When LiGaSi (space group F-43m) is calculated with r²SCAN, the calculated density is 3.51 g/cm^3, the energy relative to competing phases is 44 meV/atom and the cohesive energy per atom is 3.24 eV atom⁻¹.

We ran r²SCAN on Li₅Fe₃Ti₂O₁₀ (space group P1, No. 1) and found that its calculated density is 4.20 g/cm^3, its energy relative to competing phases is 37 meV/atom and its cohesive energy per atom is 5.34 eV atom⁻¹.

We ran r²SCAN+U on K₂Ni₃F₈ (space group C2/m, No. 12) and found that its calculated density is 3.50 g/cm^3 and its energy relative to competing phases is 59 meV/atom.

When Si62BP (space group P-43m) (no spin) is calculated with r²SCAN, the calculated density is 2.33 g/cm^3 and the cohesive energy per atom is 4.67 eV atom⁻¹.

When ordered Ta₀.₅Nb₀.₅O₂ (space group I4₁, No. 80) is calculated with r²SCAN, the calculated density is 8.00 g/cm^3, the energy relative to competing phases is 47 meV/atom and the cohesive energy per atom is 7.13 eV atom⁻¹.

We ran r²SCAN+rVV10 on ordered K₀.₂Na₀.₈Cl (space group C2/m, No. 12) and found that its calculated density is 2.20 g/cm^3, its energy relative to competing phases is 18 meV/atom and its cohesive energy per atom is 3.36 eV atom⁻¹.

When MgAuGa (space group P6̄2m, No. 189) is calculated with r²SCAN, the calculated density is 9.11 g/cm^3, the energy relative to competing phases is -34 meV/atom, the cohesive energy per atom is 3.11 eV atom⁻¹ and the DOS(EF) is 0.27 per eV per atom.

When Th₂C₂Te (space group C2/c, No. 15) is calculated with r²SCAN, the calculated density is 9.33 g/cm^3, the energy relative to competing phases is -111 meV/atom, the cohesive energy per atom is 6.80 eV atom⁻¹ and the DOS(EF) is 0.24 per eV per atom.

We ran r²SCAN+rVV10 on sodium metathioborate (space group R3̄c, No. 167) and found that its calculated density is 2.06 g/cm^3 and its cohesive energy per atom is 4.29 eV atom⁻¹.

We ran r²SCAN on Ti₃Nb₃Sn₂ (space group R32, No. 155) and found that its calculated density is 7.48 g/cm^3, its energy relative to competing phases is 44 meV/atom, its cohesive energy per atom is 5.24 eV atom⁻¹ and its DOS(EF) is 1.25 per eV per atom.

We ran r²SCAN on Ba₅Ru₂O₁₀ (space group P6₃/mmc, No. 194) and found that its calculated density is 6.31 g/cm^3, its energy relative to competing phases is 9 meV/atom and its cohesive energy per atom is 5.36 eV atom⁻¹.

We ran r²SCAN on Nb₂V₃Si (space group P6₃/mmc, No. 194) and found that its calculated density is 6.93 g/cm^3, its energy relative to competing phases is 30 meV/atom, its cohesive energy per atom is 5.62 eV atom⁻¹ and its DOS(EF) is 0.82 per eV per atom.

We ran r²SCAN on Co₂ZnSi (space group Fm3̄m, No. 225) and found that its calculated density is 8.11 g/cm^3, its energy relative to competing phases is 31 meV/atom, its cohesive energy per atom is 4.14 eV atom⁻¹ and its DOS(EF) is 0.30 per eV per atom.

When Co₁₀Ge₃O₁₆ (space group R3̄m, No. 166) is calculated with r²SCAN+U, the calculated density is 5.94 g/cm^3 and the energy relative to competing phases is -8 meV/atom.

We ran r²SCAN on KSbTeO₆ (space group P3̄1c, No. 163) and found that its calculated density is 4.48 g/cm^3, its energy relative to competing phases is -77 meV/atom and its cohesive energy per atom is 4.02 eV atom⁻¹.

We ran r²SCAN on NbRh₆Be₅ (space group Immm, No. 71) and found that its calculated density is 9.00 g/cm^3, its energy relative to competing phases is 1 meV/atom, its cohesive energy per atom is 5.47 eV atom⁻¹ and its DOS(EF) is 0.23 per eV per atom.

When HfAu₃ (space group Pmmn, No. 59) is calculated with r²SCAN, the calculated density is 17.79 g/cm^3, the energy relative to competing phases is -13 meV/atom and the DOS(EF) is 0.41 per eV per atom.

We ran r²SCAN on Fe₅Sn₇ (space group I4mm, No. 107) and found that its calculated density is 7.88 g/cm^3, its energy relative to competing phases is 156 meV/atom, its cohesive energy per atom is 3.69 eV atom⁻¹ and its DOS(EF) is 0.51 per eV per atom.

We ran r²SCAN+rVV10 on Mg₂ZnP₂ (space group P3m1, No. 156) and found that its calculated density is 3.22 g/cm^3, its energy relative to competing phases is 12 meV/atom and its cohesive energy per atom is 3.12 eV atom⁻¹.

When Fe₂CoAl (space group Immm, No. 71) is calculated with r²SCAN, the calculated density is 6.92 g/cm^3, the energy relative to competing phases is 51 meV/atom, the cohesive energy per atom is 4.65 eV atom⁻¹ and the DOS(EF) is 0.57 per eV per atom.

When ZnBe2Te3 (space group Imm2) is calculated with r²SCAN, the calculated density is 5.27 g/cm^3, the energy relative to competing phases is 11 meV/atom and the cohesive energy per atom is 3.14 eV atom⁻¹.

When Co₃Si (space group P6₃/mmc, No. 194) is calculated with GGA-PBEsol, the calculated density is 8.42 g/cm^3, the energy relative to competing phases is 53 meV/atom and the DOS(EF) is 1.16 per eV per atom.

When Ti₂ZnN MAX phase is calculated with r²SCAN, the calculated density is 5.59 g/cm^3, the energy relative to competing phases is 39 meV/atom, the cohesive energy per atom is 5.05 eV atom⁻¹ and the DOS(EF) is 0.47 per eV per atom.

When NiMnSc₂O₆ (space group R3, No. 146) is calculated with r²SCAN+U, the calculated density is 4.74 g/cm^3 and the energy relative to competing phases is 42 meV/atom.